Calculated properties

orthorhombic MnTa3O6 [Immm, orthorhombic], (011) facet
functional: r2SCAN
vacuum work function: 3.34 eV

monoclinic Sr3InNb8O16 [P21/m, monoclinic]
functional: r2SCAN
formation energy: -2.73 eV atom⁻¹